{"formula": "CaNi6Zn6", "sg": "Immm", "xc": "r²SCAN", "nearest neighbours (Ni–Zn) [Å]": 2.43, "nearest neighbours (Ni–Ni) [Å]": 2.46, "nearest neighbours (Ca–Zn) [Å]": 2.80}
{"formula": "Y2SnAs (yttrium tin arsenide)", "sg": "R-3m, no. 166", "xc": "r2SCAN+rVV10", "nearest neighbours (Y–As) [Å]": 2.86, "nearest neighbours (Y–Sn) [Å]": 3.16}
{"formula": "CsGdTe2 (cesium gadolinium telluride)", "sg": "P6_3/mmc, no. 194", "xc": "r2SCAN+rVV10", "nearest neighbours (Gd–Te) [Å]": 3.13, "nearest neighbours (Cs–Te) [Å]": 3.77}
{"formula": "Pt12InSb3 (platinum indium antimonide)", "sg": "Fmm2, no. 42", "xc": "r²SCAN", "nearest neighbours (Pt–Sb) [Å]": 2.64, "nearest neighbours (Pt–Pt) [Å]": 2.73, "nearest neighbours (Pt–In) [Å]": 2.81}
{"formula": "ScPd6Sn intermetallic", "sg": "P4/mmm, no. 123", "xc": "r²SCAN", "nearest neighbours (Pd–Pd) [Å]": 2.80, "nearest neighbours (Pd–Sn) [Å]": 2.81, "nearest neighbours (Sc–Pd) [Å]": 2.81}
{"formula": "Fe2Co13", "sg": "P-1", "xc": "r²SCAN", "nearest neighbours (Co–Co) [Å]": 2.45, "nearest neighbours (Fe–Co) [Å]": 2.47}
{"formula": "Ba2RhPdSn4 intermetallic", "sg": "Amm2, no. 38", "xc": "r²SCAN", "nearest neighbours (Rh–Sn) [Å]": 2.74, "nearest neighbours (Pd–Sn) [Å]": 2.78, "nearest neighbours (Ba–Rh) [Å]": 3.45, "nearest neighbours (Ba–Pd) [Å]": 3.47}
{"formula": "YCu2Zn2 intermetallic", "sg": "P4/nmm, no. 129", "xc": "r²SCAN", "nearest neighbours (Cu–Zn) [Å]": 2.42, "nearest neighbours (Y–Cu) [Å]": 3.01}
{"formula": "V2AuGa intermetallic", "sg": "P4/mmm, no. 123", "xc": "r²SCAN", "nearest neighbours (Au–Ga) [Å]": 2.68, "nearest neighbours (V–V) [Å]": 2.68}
{"formula": "Hf2CrNi", "sg": "P4/mmm", "xc": "r²SCAN", "nearest neighbours (Hf–Ni) [Å]": 2.75, "nearest neighbours (Hf–Cr) [Å]": 2.79}
{"formula": "NaPu2Te3 (sodium plutonium telluride)", "sg": "Immm, no. 71", "xc": "r2SCAN+rVV10", "nearest neighbours (Pu–Te) [Å]": 3.17, "nearest neighbours (Na–Te) [Å]": 3.18}
{"formula": "Pd6InSn intermetallic", "sg": "P4/mmm, no. 123", "xc": "r²SCAN", "nearest neighbours (Pd–Pd) [Å]": 2.82, "nearest neighbours (Pd–Sn) [Å]": 2.82, "nearest neighbours (Pd–In) [Å]": 2.83}
{"formula": "ZrIr2In7 intermetallic", "sg": "I4/mmm, no. 139", "xc": "r²SCAN", "nearest neighbours (Ir–In) [Å]": 2.67, "nearest neighbours (In–In) [Å]": 3.14, "nearest neighbours (Zr–In) [Å]": 3.17}
{"formula": "Sc5Ga2Bi intermetallic", "sg": "I4/mcm, no. 140", "xc": "r²SCAN", "nearest neighbours (Ga–Ga) [Å]": 2.79, "nearest neighbours (Sc–Ga) [Å]": 2.84, "nearest neighbours (Sc–Bi) [Å]": 3.11}
{"formula": "Cs4SBrF", "sg": "P21/m", "xc": "r2SCAN+rVV10", "nearest neighbours (Cs–F) [Å]": 2.68, "nearest neighbours (Cs–S) [Å]": 3.34, "nearest neighbours (Cs–Br) [Å]": 3.63}
{"formula": "Nb3CoB7 (niobium cobalt boride)", "sg": "Cmcm, no. 63", "xc": "r²SCAN", "nearest neighbours (B–B) [Å]": 1.70, "nearest neighbours (Co–B) [Å]": 2.15, "nearest neighbours (Nb–B) [Å]": 2.38}
{"formula": "KNa3Cd4F12", "sg": "Im-3", "xc": "r²SCAN", "nearest neighbours (Cd–F) [Å]": 2.22, "nearest neighbours (Na–F) [Å]": 2.24, "nearest neighbours (K–F) [Å]": 2.97}
{"formula": "Ca4PdAg3 intermetallic", "sg": "Pmm2, no. 25", "xc": "r²SCAN", "nearest neighbours (Pd–Ag) [Å]": 2.80, "nearest neighbours (Ag–Ag) [Å]": 2.81, "nearest neighbours (Ca–Pd) [Å]": 3.03, "nearest neighbours (Ca–Ag) [Å]": 3.10}
{"formula": "Ca3In2Si4 (calcium indium silicide)", "sg": "C2/m, no. 12", "xc": "r²SCAN", "nearest neighbours (Si–Si) [Å]": 2.47, "nearest neighbours (In–Si) [Å]": 2.62, "nearest neighbours (Ca–Si) [Å]": 2.91}
{"formula": "Mg6AlBi", "sg": "Amm2", "xc": "r²SCAN", "nearest neighbours (Mg–Al) [Å]": 3.01, "nearest neighbours (Mg–Mg) [Å]": 3.07, "nearest neighbours (Mg–Bi) [Å]": 3.13}
{"formula": "Ba2Sr3Zn4 intermetallic", "sg": "P2_1/c, no. 14", "xc": "r²SCAN", "nearest neighbours (Zn–Zn) [Å]": 2.47, "nearest neighbours (Sr–Zn) [Å]": 3.25, "nearest neighbours (Ba–Zn) [Å]": 3.41}
{"formula": "Ba6IrAg3 intermetallic", "sg": "P2_1/c, no. 14", "xc": "r²SCAN", "nearest neighbours (Ba–Ir) [Å]": 3.02, "nearest neighbours (Ba–Ag) [Å]": 3.33}
{"formula": "Li3Mg5SnAs3 (lithium magnesium tin arsenide)", "sg": "R3m, no. 160", "xc": "r²SCAN", "nearest neighbours (Li–As) [Å]": 2.61, "nearest neighbours (Mg–As) [Å]": 2.68, "nearest neighbours (Mg–Sn) [Å]": 2.77}
{"formula": "Nb2Ru3Sn", "sg": "Cmmm", "xc": "r²SCAN", "nearest neighbours (Nb–Ru) [Å]": 2.71, "nearest neighbours (Ru–Sn) [Å]": 2.75}